DFT results

TcSi (P213), neutral point defect V_Tc, 32-atom supercell, Tc-rich conditions
functional: OFR2
remark: doubtful: it includes the strain energy of another functional's geometry
E_f: 2.0 eV

Ta3Nb4Fe (P4/mmm), neutral Nb vacancy (8-fold site), 32-atom cell, from the pure elements
functional: r²SCAN
E_f: 3.2 eV

MgCdTe2 (C2/m), neutral Te vacancy (next to 4 Cd and 2 Mg), 48-atom cell, from the pure elements
functional: r²SCAN+SOC
remark: doubtful: it includes the strain energy of another functional's geometry
E_f: 1.3 eV

Ta2VC2Si (I4mm), neutral point defect Si_Ta (5-fold site), relative to the pure elements, supercell of 30 atoms
functional: MACE-MPA-0 (machine-learned potential)
E_f: 3.1 eV

ZrMo3S6Te2 (P3m1), neutral Mo vacancy (site 3 of 3), 36-atom cell, from the pure elements
functional: vdW-DF-cx
remark: doubtful: it includes the strain energy of another functional's geometry
E_f: 4.0 eV

Sn3P4 (R-3m), neutral point defect V_Sn (6-fold site), 28-atom supercell, Sn-rich conditions
functional: r²SCAN
E_f: 2.4 eV

ordered Ga0.125Al0.875N (Fmm2), neutral point defect V_N (site 2 of 5), relative to the pure elements, supercell of 64 atoms
functional: r²SCAN
E_f: 4.9 eV

TaFe2Al (P4/mmm), neutral point defect V_Fe, relative to the pure elements, supercell of 32 atoms
functional: r²SCAN
E_f: 1.3 eV

Ca2Cu3ZnGa4 (P-4m2), neutral point defect Ga_Cu (5-fold site), relative to the pure elements, supercell of 30 atoms
functional: r²SCAN+D3(BJ)-ATM+SOC
E_f: -0.3 eV

AgNiPtO4 (Imma), neutral Ag vacancy, 28-atom cell, from the pure elements
functional: AM05
remark: doubtful: it includes the strain energy of another functional's geometry
E_f: 0.4 eV

MgSc6SnN8 (P-42m), neutral N vacancy (next to 1 Mg and 3 Sc), 32-atom cell, from the pure elements
functional: GGA-PBEsol
remark: doubtful
E_f: 3.8 eV

cubic perovskite potassium tantalum oxide, neutral point defect H_i, relative to the pure elements, supercell of 40 atoms
functional: r²SCAN
remark: doubtful
E_f: 1.4 eV